With r2SCAN with HSE06 band edges, we obtain for Cr on Hf's site in HfZrO4 (space group P-1) (an ordered alloy, in the growth that favours it most, with chemical potentials relative to the elements of -4.49 eV for Cr and -9.21 eV for Hf) (remark: not checked against measurements) a formation energy with Fermi level at valence band top (charge +2) of -0.67 eV, a formation energy with Fermi level at valence band top (charge +1) of 0.24 eV, a formation energy with Fermi level at valence band top (charge 0) of 1.49 eV, a formation energy with Fermi level at valence band top (charge -1) of 3.36 eV, a formation energy with Fermi level at valence band top (charge -2) of 8.03 eV and a formation energy with Fermi level in mid gap of 0.67 eV.
With optB88-vdW//rev-vdW-DF2, we obtain for SiClF2* dissociation to SiClF* + F* on Si-terminated RhSi(011), a MnP-type structure indexed with b < a < c (remark: not checked against measurements) a reaction energy (each species adsorbed separately) of -0.36 eV.
With r2SCAN-D4//PBE0-D3(BJ), we obtain for the gas-phase reaction AlH2(OMe) → AlH3 + HCHO (remark: not checked against measurements; the saddle lies below the separated products) an activation enthalpy at 298 K (one step) of 176.7 kJ/mol.
With HSE, we obtain for oxygen ad-atom on a free-standing TiS3 sheet one layer thick (remark: the same atoms are lower as another defect; not checked against measurements) a binding energy of the free neutral atom to the sheet (positive if bound) of 2.89 eV.
With non-spin-polarized r2SCAN+rVV10//rev-vdW-DF2 in VASP, we obtain for the reaction cyclo[C(CHCH3)CHCHCHCH]* → cyclo[C(CH)CHCHCHCH]* + CH3* on δ-Ni2Si(100) (remark: the same calculation in rev-vdW-DF2 missed its lab check; these minima needn't be the lowest) a forward barrier from the local minimum just before the transition state of 1.234 eV and a reverse barrier from the local minimum just after the transition state of 0.153 eV.
With rev-vdW-DF2, we obtain for AbA BcB-stacked Janus bilayer WSSe (S-W-Se/Se-W-S) (sites lettered from the bottom, anions in capitals, in an applied vertical field D/ε0, positive upward, atoms held fixed, steps are vacuum above minus below, without the applied field's own drop) (remark: not checked against measurements) an electrostatic potential step at 2 V/nm of 2129.3 mV.
Calculations on cleavage through a sheet of Ti on Co sites in the (0001) plane of Co (space group P63/mmc) (4.78 Ti per nm² or 1 per 4 primitive cells of the plane, neutral cell, cut between atomic planes 1.98 Å apart) with RPBE on rescaled PBEsol geometries (remark: not checked against measurements) yield a relaxed work of separation (both faces together) of 3.75 J/m².
Calculations on the reaction Hf(NEtMe)4 → C12H31HfN4* + H* (by C-H scission; Hf(NEtMe)4 = tetrakis(ethylmethylamido)hafnium) at a full inhibitor layer of bis(dimethylamino)dimethylsilane (bound by SiMe2(NMe2)2 → SiC4H12N* + C2H6N*; 1.3 per nm²), less one molecule per cell, on clean W(110) (1.48 nm² cell) with r2SCAN+rVV10 yield a reacting C-H distance at the transition state of 1.47 Å, a reacting H-W distance at the transition state of 1.79 Å and a reacting C-W distance at the transition state of 2.39 Å.
With B2GP-PLYP-D3(BJ)//ωB97X-D3(BJ), we obtain for gaseous NiF(dmamp)⁺ (doublet, cation of: (1-dimethylamino-2-methyl-2-propoxo)fluoronickel) (remark: spin-contaminated) an electronic energy of the quartet relative to the doublet of 0.00 eV.
Calculations on the reaction [C5H7O2]* + Mo(PhEt)2 → [C5H7O2]Mo(PhEt)* + PhEt (Mo(PhEt)2 = bis(ethylbenzene)molybdenum) at a full inhibitor layer of acetylacetone (enol) (bound by Hacac + OH* → C5H7O2* + H2O; 3.6 per nm²), less one molecule per cell, on amorphous Al2O3 with 7.2 OH per nm² (1.11 nm² cell, gas at 10 Pa) with transition-state theory on optB88-vdW//r2SCAN+rVV10 (remark: not checked against measurements; one patch of a glass that a learned potential made; the slab has a lower form; with estimated vibrations) yield a Arrhenius activation energy of desorption of the gaseous product (250 °C) of 0.77 eV and a log10 of the rate constant of desorption of the gaseous product in s⁻¹ (250 °C) of 9.4.
Calculations on Zr (hcp) bicrystal with a (11-24) symmetric tilt boundary, rotation axis [1-100] with RPBE (remark: the same calculation in r2SCAN missed its lab check; a lower structure may exist; may depend on the cell's size; the boundary is a wide layer) yield a grain boundary energy of 0.514 J/m².
With r2SCAN-D4//ωB97X-D3(BJ), we obtain for gaseous V(NMe2)2⁻ (quintet, anion of: bis(dimethylamido)vanadium) (remark: the triplet is spin-contaminated, so the true gap may differ much; a ground state's spin is unsure) an electronic energy of the triplet relative to the quintet of 0.16 eV.
With r2SCAN+rVV10, we obtain for the reaction O-H* + Hf(MeCp)2Me2 → O-Hf(MeCp)Me2* + MeCpH (Hf(MeCp)2Me2 = dimethylbis(methylcyclopentadienyl)hafnium) on amorphous TiO2 with 4.1 OH per nm² (1.46 nm² cell) (remark: this method missed its lab check on barriers; one patch of a glass that a learned potential made) an activation barrier (from the adsorbed state) of 1.02 eV and a transition-state energy (relative to the separated reactants) of -0.19 eV.
Calculations on gaseous MoH(CO)⁻ (quintet, anion of: carbonylhydridomolybdenum) with ωB97X-D3(BJ) (remark: a ground state's spin is unsure) yield a Mo-H distance of 1.921 Å, a Mo-C distance of 1.988 Å and a C-Mo-H angle of 179 degrees.
With DD-RSH-CAM, we obtain for Si on Hf's site in HfO2 (space group Pca21) (remark: this charge state isn't settled) a distance from the Si atom to its nearest neighbour, O (charge 0) of 1.74 Å, a displacement of the Si atom from the lattice site (charge 0) of 0.26 Å, a distance from the Si atom to its nearest neighbour, O (charge -1) of 1.66 Å, a displacement of the Si atom from the lattice site (charge -1) of 0.64 Å, a distance from the Si atom to its nearest neighbour, O (charge -2) of 1.73 Å and a displacement of the Si atom from the lattice site (charge -2) of 0.52 Å.
With r²SCAN, we obtain for interstitial H near the interface of HfO2/SiO2 on Si0.5Ge0.5(001) strained to Si (6.7 Å into the Si0.5Ge0.5 from interface 1, the upper (001) face of Si0.5Ge0.5 against SiO2, bonded to 1 Ge + 1 Si at charge +1, bonded to 1 Si at charge -1, Fermi level at the VBM of Si0.5Ge0.5, against H2 molecules) (remark: one site in one model; includes a wider rearrangement of the stack; its depth differs with its charge; not checked against measurements) a formation energy (charge +1) of 1.38 eV.